Calculated properties

We ran GGA-PBE on Zn₃K₂P₂Cl₂ [Ima2] and found that its formation energy is -0.80 eV per atom.
When AlInGa2Sb4 [Pm] (-1.6% biaxial strain in the (001) plane) is calculated with GGA-PBE (remark: doubtful: the k-mesh, or the interpolation on it, may be too coarse), the cell length c is 9.048 angstrom, the volumetric mass density is 5.160 g cm⁻³, the mean NN distance is 2.695 angstrom, the minimum first-shell distance around In is 2.808 angstrom, the longest In bond length in the first coordination shell is 2.842 angstrom and the relative change in the (001) interplanar spacing is 0.913 %.
When SnPb₄Se₅ [R-3m] (-0.5% biaxial strain in the (0001) plane) is calculated with GGA-PBEsol, the E_strain is 0.342 meV atom⁻¹ and the average in-plane stress (tensile positive) is -0.374 GPa.
Experiment gives CdS (P63mc) a band gap of 2.4 eV (bulk). We ran HSE06 on rocksalt CdS [Fm-3m] and found that its calculated direct band gap is 2.797 eV.